Calculated properties

Formula; Space group; Theory; Formation energy from the elements [eV per atom]
LuRbSe2; P63/mmc; r2SCAN+rVV10; -1.97
Rb3DyCl6; P21/c; r2SCAN+rVV10; -2.51
Bi2PdCs2; Cmcm; r2SCAN+rVV10; -0.51
Ca3Ni3Al; Cmcm; DFT (r2SCAN); -0.23
magnesium formate dihydrate; Pbca; r2SCAN+rVV10; -1.32
Au2Hf3; I4/mmm; DFT (r2SCAN); -0.41
PtNi2Na3O6; C2/m; r2SCAN+U; -1.38
BaRh2Ga5; Immm; DFT (r2SCAN); -0.60